## α-quartz SiO2(0001) with 9.7 geminal silanols per nm², band of the O-H stretch of hydrogen-bonded OH bonded to Si (the higher in wavenumber of 2 such; one mode per cell) at the reacting site before the step O-H* + SiMe3(NMe2) → O-SiMe3* + HNMe2, 1.4 nm² cell
DFT-PBEsol results
mean length of the stretching bonds: 0.990 Å